Simulation summary

crystal & symmetry & case & method & remark & result \\
\hline
Ge₃Si₂C & P3m1 & -1% equibiaxial strain in (0001) & PBE & - & density of states N(E) averaged over approximately EF ± 0.2 eV 0.090 states/eV per atom \\
NbReMo₂Se₈ & Imm2 & - & optB88-vdW & - & frequency of the lowest Γ-point optical mode (negative values denote imaginary frequencies) 20.16 cm⁻¹ \\
YSnGe & Cmcm & - & LDA & - & density of states N(E) averaged over approximately EF ± 0.2 eV 0.440 states/eV per atom \\
Mg₅SnO₆ & Cm & - & PBEsol & doubtful & hole eff. mass (directional harmonic avg.) 3.968 m₀ \\
TiNbN2 & P4/mmm & - & PET-MAD-S 1.6 (machine-learned potential) & - & formation enthalpy -1.56 eV/atom \\
Sr₂HfPbO₆ & Fm-3m & - & PBEsol & doubtful & hole eff. mass (directional harmonic avg.) 1.252 m₀ \\
TaNb3S8 & P2/m & - & r²SCAN & - & density of states N(E) averaged over approximately EF ± 0.4 eV 0.533 states/eV per atom \\
zirconium monosilicide & Cmmm & at the lattice parameters of TiSi & PBEsol & - & frequency of the lowest Γ-point optical mode (negative values denote imaginary frequencies) 197.8 cm⁻¹ \\
TaNb3N4 & Imm2 & - & LDA & - & computed bandgap energy 0.00 eV \\
GeSi₇ & Pm & [010]–[100] shear strain: +3% & PBEsol & - & mean NN distance 2.348 Å; d_min(Si–first shell) 2.339 Å; maximum distance from Si to its first-shell neighbors 2.406 Å \\
BeGeCTe & I2₁2₁2₁ & -1.5% equibiaxial strain in (010) & PBEsol & - & density of states N(E) averaged over approximately EF ± 0.2 eV 0.131 states/eV per atom; E_strained − E_unstrained 3.096 meV/atom; mean in-plane stress σ∥ (positive = tensile) -1.933 GPa \\
Hg₂Zn₃S₄Se & R3m & - & PET-MAD-S 1.6 (machine-learned potential) & - & frequency of the lowest Γ-point optical mode (negative values denote imaginary frequencies) 17.79 cm⁻¹ \\
SnSi₃Ge₄ & P-4m2 & - & GFN1-xTB (tight binding) & - & computed direct band gap 0.368 eV \\
InGaAl2O6 & Cm & -1.5% biaxial strain in the (010) plane & PBEsol & - & unit cell dimension a 12.16 Å; unit-cell parameter b 3.103 Å; c lattice constant 5.770 Å; density ρ 5.237 g cm⁻³; mean NN distance 1.840 Å; d_min(Ga–first shell) 1.811 Å \\
Hg₂ZnS₃ & P3m1 & at the lattice parameters of Cd₂ZnS₃ & MACE-MPA-0 (machine-learned potential) & without LO-TO splitting & highest optical phonon frequency at Γ 302 cm⁻¹ \\
AgSb₂Au & Cmmm & - & PBE & - & atomic volume 23.9 Å^3/atom \\
BaFe2P2I2 & Immm & +1% uniaxial strain along [100], other dimensions held & PBEsol & - & net spin moment 0.34 μ_B/atom \\
Fe₂CoNi & P4/mmm & ε_[001] = +1%, uniaxial & LAK & - & density of states N(E) averaged over approximately EF ± 0.2 eV 0.896 states/eV per atom; Fermi velocity averaged over the Fermi surface 3.347 10⁵ m/s; spin polarization P close to the Fermi level -70.59 %; largest single-site spin moment (m_max) 3.046 Bohr magnetons \\
Al₂SeS & P-6m2 & - & PBE+D4 & - & hole eff. mass (directional harmonic avg.) 0.512 m₀; VRH shear modulus G 20.28 GPa; VRH Young's modulus 50.60 GPa; stiffness matrix element C11 103.1 GPa; stiffness matrix element C12 28.27 GPa \\
CdCl2-type NiCl2 & R-3m & -2% biaxial strain in the (0001) plane & PBE+D3(BJ) & - & net spin moment 0.67 μ_B/atom \\
HfZrSe₄ & P2₁/m & - & optB88-vdW & doubtful & hole eff. mass (directional harmonic avg.) 0.307 m₀ \\
GeBi₃SbTe₇ & P3m1 & +1.5% equibiaxial strain in (0001) & rev-vdW-DF2 & - & out-of-plane strain normal to (0001) -1.613 % \\
Re3S4Se2 & - & sheet & PBEsol & - & mean NN distance 2.395 Å; vertical height h between the lowest and highest atoms 3.479 Å; unit cell dimension a 3.096 Å; unit-cell parameter b 16.87 Å; mean bond length between the Re site and its 6 nearest neighbours 2.435 Å \\
MgCdZn2Se4 & Cm & - & PBEsol & - & frequency of the lowest Γ-point optical mode (negative values denote imaginary frequencies) 38.36 cm⁻¹ \\
gadolinium oxytelluride & I4/mmm & - & PBEsol & - & electron effective mass m* 3.62 m₀ \\
GaAlSb₂ & P3m1 & - & PBE & - & atomic volume 30.1 Å^3/atom \\
GaAl₃N₄ & P-43m & - & PBEsol & - & frequency of the lowest Γ-point optical mode (negative values denote imaginary frequencies) 242.7 cm⁻¹ \\
Li₂TaNbO₆ & R-3 & at a pressure of 12 GPa & HSE06@PBE & - & computed bandgap energy 4.91 eV \\
Pb₂FeCoO₆ & Fm-3m & - & LDA & - & atomic volume 10.6 Å^3/atom \\
MnAs₂O₆ & P-31m & ε_[11-20] = -0.8%, uniaxial & PBE & - & net spin moment 0.56 μ_B/atom \\
VHf2NbO8 & Cmm2 & - & HSE06 & - & largest single-site spin moment (m_max) 1.848 Bohr magnetons \\
MgSi3 & P-6m2 & - & PBEsol & doubtful: it relaxed to a cell whose proportions differ from the given one's by over 8% & formation enthalpy 0.29 eV/atom \\